Simulation summary

H at an interstitial site near the interface between the MoS2 monolayer and its amorphous SiO2 overlayer, 0.4 Å into the monolayer MoS2 from interface 2, bonded to 1 O at charge +1, bonded to 1 S at charge -1 by HSE06+D3(BJ) (remark: one site in one model; this method missed its lab check) → isotropic hyperfine coupling constant A_iso of the 95Mo nucleus with the most spin density, charge state 0 43.3 MHz